First-principles data

Compound	Case	Method	Remark	Result
wurtzite GaN:Mg (18.8% of cation sites) with compensating N vacancies (6.25% of N sites)	no applied stress, one SQS realization with cell contents Ga39Mg9N45, uniformly poled (one domain)	HSE	the same calculation in r2SCAN+rVV10 missed its lab check	piezoelectric constant d33 4.2 pm/V; piezoelectric constant d31 -2.0 pm/V; piezoelectric constant d15 -3.9 pm/V; piezoelectric constant d33,f of a clamped film (along c) 3.03 pm/V
polar orthorhombic (Pca21) Hf0.5Zr0.5O2 with N on 1.56% of the anion sites and F on 1.56% of the anion sites	fully relaxed, one Hf16Zr16O62NF special quasirandom structure (SQS), single-domain, x_1 along the long axis and x_3 along P, with P referenced to fluorite	r²SCAN	not checked against measurements	piezoelectric constant d33 -1.4 pm/V; piezoelectric constant d31 -3.6 pm/V; piezoelectric constant d32 -2.3 pm/V; piezoelectric constant d15 -3.4 pm/V; piezoelectric constant d24 7.2 pm/V; piezoelectric constant d33,f of a clamped film (along c) -3.10 pm/V
wurtzite GaN:Ca (6.25% of cation sites) with compensating N vacancies (2.08% of N sites)	no applied stress, one SQS realization with cell contents Ga45Ca3N47, uniformly poled (one domain)	HSE	the same calculation in r2SCAN+rVV10 missed its lab check	piezoelectric constant d33 4.2 pm/V; piezoelectric constant d31 -1.9 pm/V; piezoelectric constant d15 -3.4 pm/V; piezoelectric constant d33,f of a clamped film (along c) 3.10 pm/V
wurtzite Ga0.75Sc0.25N with compensating vacancies on 4.17% of the cation sites and compensating vacancies on 4.17% of the N sites	stress-free, one quasi-random Ga34Sc12N46 cell, single domain	r2SCAN+rVV10	this method missed its lab check	piezoelectric constant d33 6.2 pm/V; piezoelectric constant d31 -4.0 pm/V; piezoelectric constant d15 -8.8 pm/V; piezoelectric constant d33,f of a clamped film (along c) 3.34 pm/V
ZrO2 with molybdenum on 6.25% of its cation sites and charge-compensating vacancies on 3.12% of its cation sites, in the polar orthorhombic Pca2_1 phase	fully relaxed, one Zr29Mo2O64 special quasirandom structure (SQS), single-domain, x_1 along the long axis and x_3 along P, with P referenced to fluorite	HSE	not checked against measurements	piezoelectric constant d33 -3.2 pm/V; piezoelectric constant d31 -12.9 pm/V; piezoelectric constant d32 -4.3 pm/V; piezoelectric constant d15 -10.7 pm/V; piezoelectric constant d24 4.2 pm/V; piezoelectric constant d33,f of a clamped film (along c) -6.41 pm/V
polar orthorhombic (Pca21) ZrO2 with Al on 12.5% of the cation sites and Ta on 12.5% of the cation sites	stress-free, one quasi-random Zr24Al4Ta4O64 cell, single domain, axis 1 the long one and 3 along the polarization as counted from fluorite	LDA	not checked against measurements; uncertain, as one strain is very soft	piezoelectric constant d33 -2.1 pm/V; piezoelectric constant d31 -4.8 pm/V; piezoelectric constant d32 -2.2 pm/V; piezoelectric constant d15 -2.5 pm/V; piezoelectric constant d24 20.7 pm/V
wurtzite AlN co-doped with Ga (4.17% of cation sites) and Y (4.17% of cation sites)	no applied stress, one SQS realization with cell contents Al44Ga2Y2N48, uniformly poled (one domain)	r²SCAN	the same calculation in r2SCAN+rVV10 missed its lab check	piezoelectric constant d33 5.6 pm/V; piezoelectric constant d31 -2.4 pm/V; piezoelectric constant d15 -2.9 pm/V; piezoelectric constant d33,f of a clamped film (along c) 4.19 pm/V
wurtzite-structure AlN with an overall cation-site Y fraction of 25% and the dopants placed only in every other basal plane	Al36Y12N48 supercell, cell relaxed to zero stress, no domain walls	HSE	the same calculation in r2SCAN+rVV10 missed its lab check	piezoelectric constant d33 8.7 pm/V; piezoelectric constant d31 -3.8 pm/V; piezoelectric constant d15 -7.0 pm/V; piezoelectric constant d33,f of a clamped film (along c) 5.41 pm/V
ZrO2 (polar orthorhombic, No. 29) doped with Ba and Ta on 3.12% and 6.25% of the cation sites respectively	fully relaxed, one Zr29Ta2BaO64 special quasirandom structure (SQS), single-domain, x_1 along the long axis and x_3 along P, with P referenced to fluorite	HSE	not checked against measurements	piezoelectric constant d33 -1.9 pm/V; piezoelectric constant d31 -6.9 pm/V; piezoelectric constant d32 -2.1 pm/V; piezoelectric constant d15 -4.1 pm/V; piezoelectric constant d24 8.9 pm/V; piezoelectric constant d33,f of a clamped film (along c) -4.30 pm/V
wurtzite-structure AlN with an overall cation-site In fraction of 8.33% and the dopants placed only in every other basal plane	Al44In4N48 supercell, cell relaxed to zero stress, no domain walls	GGA-PBEsol	the same calculation in r2SCAN+rVV10 missed its lab check	piezoelectric constant d33 5.7 pm/V; piezoelectric constant d31 -2.5 pm/V; piezoelectric constant d15 -3.5 pm/V; piezoelectric constant d33,f of a clamped film (along c) 4.24 pm/V
wurtzite AlN with 2.08% of the anions replaced by P	Al48PN47 supercell, cell relaxed to zero stress, no domain walls	r²SCAN	the same calculation in r2SCAN+rVV10 missed its lab check	piezoelectric constant d33 5.0 pm/V; piezoelectric constant d31 -2.0 pm/V; piezoelectric constant d15 -2.5 pm/V; piezoelectric constant d33,f of a clamped film (along c) 3.89 pm/V
wurtzite AlN alloyed with Zn at 4.17% of the metal sites and O at 4.17% of the non-metal sites	no applied stress, one SQS realization with cell contents Al46Zn2N46O2, uniformly poled (one domain)	r2SCAN+rVV10	this method missed its lab check	piezoelectric constant d33 5.1 pm/V; piezoelectric constant d31 -2.1 pm/V; piezoelectric constant d15 -2.7 pm/V; piezoelectric constant d33,f of a clamped film (along c) 3.94 pm/V